Relaxed structures from a DFT study of F on C's site at the Si core of the Lomer edge dislocation in SiC (F-43m)

They can include metastable forms and reference structures, such as a clean host or a free molecule. Learned potentials proposed many of the starting structures, and made any amorphous part.

The defect in the dipole's cell (C279FSi280, charge +1), relaxed in r2SCAN:
560
Lattice="15.3561 -15.482 -1.5404 15.3562 15.482 1.5401 0 0 12.3218" pbc="T T T"
Si 15.302 -13.821 0
C 13.91 -12.651 -0.001
C 16.96 -12.723 -0.002
Si 15.741 -9.393 0.001
Si 18.818 -9.428 0.004
Si 12.734 -9.318 0
Si 9.727 -9.206 0
C 14.273 -8.263 0
C 17.307 -8.299 0.001
C 20.418 -8.331 0.006
C 8.186 -8.193 0
C 11.268 -8.206 0
Si 6.65 -5.163 0
Si 9.727 -5.163 0
Si 12.741 -5.077 0.001
Si 15.74 -4.995 0.002
Si 18.822 -4.943 0.003
Si 21.967 -4.873 0.002
Si 25.119 -4.876 0.001
C 8.188 -4.175 0
C 5.178 -4.056 0
C 11.202 -4.064 0.001
C 14.177 -3.919 0.003
C 17.222 -3.863 0.002
C 20.343 -3.789 0.001
C 26.745 -3.791 0.001
C 23.544 -3.69 0.001
Si 9.375 -1.055 0.006
Si 7.051 -1.037 -0.002
Si 4.115 -0.726 0.014
Si 12.279 -0.739 0.024
Si 1.093 -0.598 0.004
Si 15.285 -0.598 0.001
Si 18.371 -0.519 0
Si 28.718 -0.519 0
Si 21.556 -0.364 0
Si 25.532 -0.364 0
C 10.628 0.274 0.037
C 8.149 2.434 1.425
C 15.064 -14.906 1.54
Si 14.069 -11.563 1.54
Si 17.118 -11.629 1.541
C 18.756 -10.557 1.539
C 15.661 -10.488 1.539
C 12.675 -10.373 1.54
Si 8.186 -7.183 1.54
Si 11.271 -7.187 1.541
Si 14.287 -7.197 1.541
Si 17.325 -7.19 1.542
Si 20.429 -7.191 1.545
Si 23.542 -7.201 1.542
C 6.64 -6.174 1.541
C 9.733 -6.175 1.541
C 12.778 -6.121 1.541
C 15.79 -6.085 1.542
C 18.865 -6.069 1.543
C 21.988 -6.031 1.541
Si 8.189 -3.176 1.542
Si 5.254 -3.019 1.541
Si 11.136 -3.03 1.545
Si 14.064 -2.844 1.549
Si 17.108 -2.762 1.542
Si 20.262 -2.665 1.541
Si 26.826 -2.666 1.541
Si 23.543 -2.534 1.54
C 9.613 -2.06 1.545
C 6.773 -2.041 1.536
C 15.48 -1.681 1.543
C 18.568 -1.614 1.541
C 28.522 -1.614 1.541
C 21.776 -1.479 1.54
C 25.313 -1.479 1.54
Si 10.201 1.407 1.513
Si 6.226 1.46 1.525
Si 3.032 1.599 1.542
Si 13.354 1.584 1.536
Si 16.431 1.657 1.539
Si 19.445 1.757 1.54
Si 27.643 1.758 1.54
Si 22.255 2.086 1.54
Si 24.831 2.087 1.54
C 4.766 2.664 1.533
C 11.612 2.651 1.533
C 14.773 2.754 1.538
C 17.821 2.829 1.54
C 20.703 3.05 1.54
C 26.384 3.05 1.54
C 23.543 3.324 1.54
Si 9.754 5.96 1.542
Si 12.902 6.039 1.539
Si 15.985 6.084 1.54
Si 18.994 6.163 1.54
Si 22.002 6.275 1.54
C 8.182 7.119 1.54
C 11.3 7.135 1.541
C 14.416 7.175 1.539
C 17.454 7.218 1.54
C 20.46 7.276 1.54
Si 18.995 10.408 1.54
Si 12.906 10.533 1.542
Si 15.992 10.487 1.541
C 14.511 11.619 1.541
C 17.56 11.569 1.543
C 3.917 -1.773 1.552
C 12.479 -1.794 1.558
Si 6.601 5.98 1.55
Si 8.179 3.592 3.043
Si 15.309 -13.82 3.08
C 13.914 -12.652 3.08
C 16.967 -12.724 3.08
Si 15.745 -9.396 3.08
Si 18.825 -9.437 3.08
Si 12.735 -9.319 3.08
Si 9.727 -9.207 3.08
C 14.276 -8.266 3.08
C 17.313 -8.304 3.08
C 20.43 -8.349 3.08
C 8.186 -8.194 3.08
C 11.269 -8.207 3.08
Si 6.649 -5.162 3.081
Si 9.725 -5.163 3.082
Si 12.739 -5.078 3.082
Si 15.739 -4.995 3.083
Si 18.821 -4.943 3.081
Si 21.967 -4.874 3.08
Si 25.119 -4.877 3.08
C 8.186 -4.174 3.082
C 5.179 -4.055 3.081
C 11.2 -4.066 3.084
C 14.175 -3.92 3.086
C 17.219 -3.861 3.081
C 20.342 -3.789 3.08
C 26.746 -3.791 3.08
C 23.544 -3.69 3.08
Si 7.044 -1.03 3.077
Si 9.344 -1.044 3.079
Si 4.177 -0.673 3.081
Si 12.214 -0.692 3.081
Si 1.118 -0.585 3.081
Si 15.262 -0.591 3.08
Si 18.362 -0.517 3.08
Si 28.727 -0.516 3.08
Si 21.553 -0.363 3.08
Si 25.534 -0.363 3.08
C 5.905 0.391 3.07
C 10.483 0.373 3.077
C 2.797 0.516 3.079
C 13.584 0.508 3.08
C 16.67 0.573 3.08
C 19.765 0.673 3.08
C 27.324 0.673 3.08
C 22.726 1.07 3.08
C 24.362 1.07 3.08
Si 4.901 3.77 3.081
Si 11.47 3.757 3.078
Si 14.611 3.847 3.08
Si 17.66 3.917 3.08
Si 20.609 4.1 3.08
Si 26.476 4.101 3.08
Si 23.543 4.288 3.08
C 6.588 4.793 3.073
C 9.776 4.78 3.07
C 12.97 4.917 3.078
C 16.067 4.991 3.08
C 19.054 5.108 3.08
C 22.013 5.271 3.08
C 25.072 5.271 3.08
Si 11.294 8.28 3.082
Si 14.403 8.286 3.081
Si 17.443 8.285 3.081
Si 20.458 8.295 3.08
C 9.741 9.448 3.081
C 12.862 9.406 3.082
C 15.94 9.397 3.081
C 18.953 9.365 3.081
Si 17.676 12.647 3.086
Si 14.625 12.718 3.082
C 16.257 13.805 3.083
C 15.064 -14.906 4.62
Si 14.069 -11.563 4.62
Si 17.118 -11.629 4.619
C 18.756 -10.557 4.621
C 15.661 -10.489 4.62
C 12.675 -10.373 4.62
Si 8.186 -7.184 4.62
Si 11.271 -7.188 4.62
Si 14.288 -7.198 4.62
Si 17.325 -7.191 4.618
Si 20.429 -7.191 4.615
Si 23.542 -7.201 4.618
C 6.639 -6.176 4.62
C 9.732 -6.177 4.62
C 12.778 -6.123 4.62
C 15.791 -6.088 4.619
C 18.865 -6.07 4.617
C 21.988 -6.031 4.619
Si 8.187 -3.17 4.62
Si 5.253 -3.012 4.62
Si 11.128 -3.022 4.62
Si 14.05 -2.831 4.62
Si 17.102 -2.76 4.62
Si 20.26 -2.664 4.62
Si 26.828 -2.666 4.62
Si 23.543 -2.534 4.62
C 6.772 -2.038 4.62
C 9.608 -2.049 4.62
C 3.931 -1.754 4.62
C 12.452 -1.767 4.62
C 15.47 -1.675 4.62
C 18.563 -1.612 4.62
C 28.526 -1.612 4.62
C 21.774 -1.479 4.62
C 25.315 -1.479 4.62
Si 6.24 1.445 4.62
Si 10.145 1.432 4.62
Si 3.045 1.601 4.62
Si 13.333 1.592 4.62
Si 16.423 1.659 4.62
Si 19.442 1.758 4.62
Si 27.646 1.759 4.62
Si 22.255 2.086 4.62
Si 24.831 2.087 4.62
C 8.179 2.411 4.62
C 4.779 2.66 4.62
C 11.595 2.652 4.62
C 14.764 2.754 4.62
C 17.817 2.829 4.62
C 20.701 3.049 4.62
C 26.385 3.049 4.62
C 23.543 3.323 4.62
Si 9.748 5.942 4.62
Si 6.619 5.952 4.62
Si 12.902 6.036 4.62
Si 15.984 6.083 4.62
Si 18.994 6.162 4.62
Si 22.001 6.275 4.62
C 8.186 7.111 4.62
C 11.295 7.124 4.62
C 14.415 7.174 4.62
C 17.454 7.217 4.62
C 20.46 7.275 4.62
Si 18.996 10.41 4.621
Si 12.907 10.533 4.621
Si 15.994 10.488 4.622
C 14.513 11.619 4.621
C 17.562 11.571 4.624
Si 15.302 -13.821 6.16
C 13.91 -12.651 6.161
C 16.96 -12.723 6.162
Si 15.742 -9.394 6.159
Si 18.818 -9.429 6.156
Si 12.733 -9.318 6.16
Si 9.726 -9.207 6.16
C 14.273 -8.264 6.16
C 17.308 -8.3 6.159
C 20.418 -8.332 6.154
C 8.185 -8.194 6.16
C 11.267 -8.207 6.16
Si 6.649 -5.162 6.159
Si 9.725 -5.163 6.159
Si 12.739 -5.078 6.158
Si 15.738 -4.995 6.157
Si 18.821 -4.943 6.157
Si 21.966 -4.873 6.158
Si 25.119 -4.875 6.159
C 8.186 -4.174 6.159
C 5.179 -4.055 6.159
C 11.2 -4.066 6.157
C 14.174 -3.92 6.154
C 17.219 -3.862 6.158
C 20.341 -3.788 6.159
C 26.746 -3.79 6.159
C 23.544 -3.69 6.159
Si 7.044 -1.031 6.163
Si 9.344 -1.044 6.162
Si 4.177 -0.673 6.159
Si 12.214 -0.692 6.159
Si 1.118 -0.585 6.16
Si 15.262 -0.591 6.161
Si 18.362 -0.517 6.16
Si 28.727 -0.516 6.16
Si 21.553 -0.363 6.16
Si 25.534 -0.364 6.16
C 5.905 0.391 6.171
C 10.483 0.373 6.164
C 2.797 0.516 6.162
C 13.584 0.508 6.161
C 16.67 0.573 6.16
C 19.765 0.672 6.16
C 27.324 0.673 6.16
C 22.726 1.07 6.16
C 24.362 1.07 6.16
Si 8.179 3.592 6.197
Si 4.901 3.77 6.159
Si 11.47 3.757 6.163
Si 14.611 3.847 6.161
Si 17.66 3.917 6.16
Si 20.609 4.1 6.16
Si 26.476 4.101 6.16
Si 23.543 4.288 6.16
C 6.588 4.792 6.168
C 9.776 4.78 6.171
C 12.97 4.917 6.162
C 16.067 4.991 6.161
C 19.054 5.108 6.16
C 22.013 5.27 6.16
C 25.072 5.271 6.16
Si 11.294 8.28 6.159
Si 14.403 8.286 6.16
Si 17.443 8.285 6.16
Si 20.458 8.294 6.16
C 9.741 9.448 6.16
C 12.862 9.406 6.159
C 15.94 9.396 6.16
C 18.953 9.364 6.16
Si 14.631 12.722 6.16
Si 17.688 12.66 6.16
C 16.265 13.811 6.16
C 15.05 -14.91 7.7
Si 14.063 -11.562 7.7
Si 17.105 -11.624 7.696
C 15.653 -10.485 7.7
C 18.739 -10.545 7.701
C 12.671 -10.372 7.701
Si 8.186 -7.183 7.7
Si 11.27 -7.187 7.7
Si 14.286 -7.196 7.7
Si 17.322 -7.188 7.698
Si 20.424 -7.182 7.695
Si 23.54 -7.193 7.698
C 6.64 -6.174 7.7
C 9.732 -6.175 7.7
C 12.777 -6.12 7.699
C 15.788 -6.084 7.698
C 18.861 -6.066 7.698
C 21.985 -6.027 7.699
Si 8.189 -3.176 7.699
Si 5.254 -3.019 7.699
Si 11.136 -3.03 7.696
Si 14.064 -2.844 7.691
Si 17.108 -2.763 7.699
Si 20.261 -2.665 7.7
Si 26.826 -2.667 7.7
Si 23.543 -2.534 7.7
C 9.613 -2.06 7.696
C 6.773 -2.041 7.705
C 3.917 -1.773 7.689
C 12.479 -1.794 7.682
C 15.481 -1.682 7.698
C 18.568 -1.614 7.7
C 28.522 -1.614 7.7
C 21.776 -1.48 7.7
C 25.313 -1.48 7.7
Si 10.201 1.407 7.727
Si 6.226 1.46 7.715
Si 3.032 1.599 7.698
Si 13.354 1.583 7.704
Si 16.431 1.656 7.701
Si 19.445 1.757 7.701
Si 27.643 1.758 7.7
Si 22.255 2.086 7.701
Si 24.831 2.086 7.701
C 4.766 2.664 7.708
C 11.612 2.651 7.708
C 14.773 2.754 7.702
C 17.821 2.829 7.701
C 20.703 3.049 7.701
C 26.384 3.05 7.701
C 23.543 3.323 7.701
Si 6.601 5.98 7.691
Si 9.754 5.96 7.699
Si 12.902 6.038 7.701
Si 15.985 6.084 7.7
Si 18.994 6.162 7.7
Si 22.001 6.275 7.701
C 8.182 7.119 7.701
C 11.3 7.134 7.7
C 14.416 7.174 7.701
C 17.454 7.218 7.7
C 20.46 7.276 7.701
Si 18.996 10.41 7.7
Si 12.908 10.534 7.698
Si 15.995 10.489 7.698
C 14.513 11.62 7.699
C 17.563 11.571 7.697
C 8.149 2.434 7.816
Si 15.278 -13.826 9.241
C 16.925 -12.716 9.241
C 13.899 -12.65 9.241
Si 15.739 -9.392 9.241
Si 18.812 -9.424 9.241
Si 12.732 -9.317 9.241
Si 9.726 -9.206 9.241
C 14.271 -8.263 9.241
C 17.303 -8.297 9.241
C 20.406 -8.317 9.241
C 8.186 -8.193 9.241
C 11.267 -8.205 9.241
Si 6.65 -5.163 9.241
Si 9.727 -5.163 9.24
Si 12.741 -5.077 9.24
Si 15.74 -4.995 9.239
Si 18.822 -4.943 9.24
Si 21.966 -4.872 9.241
Si 25.119 -4.875 9.241
C 8.188 -4.175 9.24
C 5.179 -4.056 9.241
C 11.202 -4.064 9.24
C 14.177 -3.919 9.237
C 17.221 -3.863 9.24
C 20.342 -3.788 9.24
C 26.745 -3.79 9.24
C 23.544 -3.69 9.241
Si 9.375 -1.055 9.234
Si 7.051 -1.037 9.243
Si 4.115 -0.726 9.227
Si 12.279 -0.739 9.216
Si 1.093 -0.598 9.237
Si 15.285 -0.599 9.239
Si 18.371 -0.519 9.241
Si 28.718 -0.52 9.24
Si 21.556 -0.364 9.241
Si 25.532 -0.364 9.241
C 5.841 0.343 9.223
C 10.628 0.274 9.204
C 2.769 0.501 9.237
C 13.626 0.489 9.238
C 16.688 0.569 9.24
C 19.772 0.671 9.241
C 27.318 0.672 9.241
C 22.727 1.07 9.241
C 24.361 1.07 9.241
Si 4.876 3.793 9.224
Si 11.478 3.752 9.244
Si 14.618 3.847 9.241
Si 17.663 3.917 9.241
Si 20.61 4.101 9.241
Si 26.473 4.101 9.241
Si 23.542 4.288 9.241
C 6.537 4.857 9.241
C 12.971 4.918 9.245
C 16.07 4.993 9.241
C 19.055 5.109 9.241
C 22.013 5.271 9.241
C 25.071 5.271 9.241
Si 11.298 8.289 9.238
Si 14.404 8.288 9.24
Si 17.444 8.286 9.24
Si 20.459 8.295 9.24
C 12.864 9.41 9.239
C 15.941 9.398 9.239
C 18.953 9.365 9.24
C 9.742 9.452 9.24
Si 17.676 12.647 9.235
Si 14.625 12.718 9.239
C 16.257 13.805 9.238
Si 8.134 3.753 9.337
C 9.792 4.819 9.253
C 15.05 -14.91 10.782
Si 14.063 -11.562 10.782
Si 17.105 -11.624 10.786
C 15.653 -10.485 10.781
C 18.739 -10.545 10.781
C 12.671 -10.371 10.781
Si 8.187 -7.183 10.781
Si 11.271 -7.186 10.781
Si 14.286 -7.196 10.782
Si 17.322 -7.187 10.783
Si 20.424 -7.182 10.786
Si 23.54 -7.193 10.783
C 6.64 -6.174 10.781
C 9.733 -6.175 10.781
C 12.778 -6.12 10.781
C 15.789 -6.084 10.782
C 18.862 -6.065 10.783
C 21.985 -6.027 10.782
Si 8.193 -3.178 10.781
Si 5.254 -3.02 10.781
Si 11.141 -3.027 10.781
Si 14.068 -2.844 10.781
Si 17.111 -2.765 10.782
Si 20.263 -2.665 10.782
Si 26.824 -2.667 10.781
Si 23.543 -2.534 10.781
C 9.614 -2.056 10.781
C 6.778 -2.041 10.781
C 3.912 -1.777 10.781
C 12.484 -1.791 10.781
C 15.487 -1.684 10.781
C 18.572 -1.615 10.781
C 28.52 -1.615 10.781
C 21.777 -1.48 10.781
C 25.312 -1.48 10.781
Si 10.491 1.208 10.781
Si 5.766 1.263 10.781
F 8.889 1.524 10.781
Si 2.938 1.568 10.781
Si 13.405 1.566 10.781
Si 16.445 1.654 10.781
Si 19.449 1.756 10.781
Si 27.635 1.757 10.781
Si 22.256 2.086 10.781
Si 24.829 2.087 10.781
C 11.655 2.627 10.781
C 4.687 2.694 10.781
C 14.795 2.753 10.781
C 17.829 2.83 10.781
C 20.705 3.05 10.781
C 26.381 3.05 10.781
C 23.543 3.324 10.781
Si 6.58 6.011 10.781
Si 9.768 5.987 10.781
Si 12.905 6.043 10.781
Si 15.986 6.085 10.781
Si 18.995 6.163 10.781
Si 22.002 6.275 10.781
C 8.18 7.128 10.781
C 11.308 7.148 10.781
C 14.418 7.177 10.781
C 17.455 7.219 10.781
C 20.46 7.277 10.781
Si 18.995 10.408 10.781
Si 12.906 10.534 10.781
Si 15.993 10.487 10.78
C 14.511 11.619 10.78
C 17.56 11.569 10.779
Si 8.134 3.753 12.225
C 5.841 0.343 12.34
C 2.769 0.501 12.326
C 13.626 0.489 12.325
C 16.688 0.569 12.322
C 19.772 0.671 12.321
C 27.318 0.672 12.321
C 22.727 1.07 12.321
C 24.361 1.07 12.321
Si 4.876 3.793 12.339
Si 11.478 3.753 12.318
Si 14.618 3.847 12.321
Si 17.663 3.917 12.321
Si 20.611 4.101 12.321
Si 26.473 4.102 12.321
Si 23.542 4.288 12.321
C 9.792 4.819 12.309
C 6.537 4.857 12.322
C 12.971 4.918 12.317
C 16.07 4.993 12.321
C 19.055 5.11 12.322
C 22.013 5.272 12.321
C 25.071 5.272 12.321
Si 11.298 8.289 12.324
Si 14.404 8.288 12.322
Si 17.443 8.285 12.322
Si 20.458 8.295 12.321
C 12.864 9.41 12.323
C 15.941 9.398 12.322
C 18.953 9.365 12.321
C 9.742 9.452 12.322
Si 17.671 12.642 12.321
Si 14.622 12.716 12.322
C 16.254 13.803 12.321
